Calculated properties

InGaZnO₄ in the amorphous state, O atom (neighbours Ga at 1.84 Å (which has 5 O), In at 2.09 Å (5 O), In at 2.13 Å (6 O); 2.51 Å from the defect) at interstitial H (charge -1; as H on metal; nearest metals Ga at 1.8 Å, In at 2.0 Å, Ga at 2.9 Å, In at 2.9 Å and In at 3.0 Å)
functional: LAK on r2SCAN geometries
remark: such values missed their lab check; a learned potential made the glass; usually not the lowest form at this charge
nuclear quadrupole coupling constant C_Q of ¹⁷O: 2.84 MHz
EFG tensor asymmetry: 0.86

WOF₃ in P2₁2₁2₁
functional: r2SCAN+rVV10//rev-vdW-DF2
remark: not checked against measurements; open d shells are described poorly without a U
Gibbs free energy of formation at 200 °C in the harmonic approximation, from solid W, O₂ gas at 1 bar and F₂ gas at 1 bar: -2.328 eV atom⁻¹
Gibbs free energy of formation at 300 °C in the harmonic approximation, from solid W, O₂ gas at 1 bar and F₂ gas at 1 bar: -2.263 eV atom⁻¹
Gibbs free energy of formation at 400 °C in the harmonic approximation, from solid W, O₂ gas at 1 bar and F₂ gas at 1 bar: -2.199 eV atom⁻¹